Computed values

Within AMSET without the carriers' screening of phonons (r2SCAN's bands fitted to HSE06's, with spin-orbit coupling), NaGaSb4 (Pnma, #62) (temperature: 600, bands: hse06, carriers: electrons, doping: 19) is found to have a mobility of electrons at 600 K by AMSET of 71 cm²/(V s), a mobility of electrons at 600 K by AMSET along the second-best axis of 89 cm²/(V s), a share of polar phonons in the pure crystal's scattering of electrons at 600 K of 87 %, a rate at which polar phonons scatter electrons in the pure crystal at 600 K of 53.8 per ps, a mobility with 10¹⁹ electrons per cm³ at 600 K by AMSET of 58 cm²/(V s) and a conductivity with 10¹⁹ electrons per cm³ at 600 K by AMSET of 94 S/cm. Within AMSET without the carriers' screening of phonons (r2SCAN's bands fitted to HSE06's, with spin-orbit coupling), Li6BaBi2Te (R3m) (temperature: 600, bands: hse06, carriers: electrons, doping: 19) is found to have a mobility of electrons at 600 K by AMSET of 16 cm²/(V s), a mobility of electrons at 600 K by AMSET along the second-best axis of 21 cm²/(V s), a share of polar phonons in the pure crystal's scattering of electrons at 600 K of 94 %, a rate at which polar phonons scatter electrons in the pure crystal at 600 K of 201.5 per ps, a mobility with 10¹⁹ electrons per cm³ at 600 K by AMSET of 15 cm²/(V s) and a conductivity with 10¹⁹ electrons per cm³ at 600 K by AMSET of 26 S/cm.